First-principles data

Hf2Nb2C2SeS in P-6m2, 1 + 1 superlattice by WC → theoretical band gap 0.00 eV
CsRbCu2SSe in Cm, 2 + 2 superlattice by DFT (PBEsol) → theoretical band gap 1.50 eV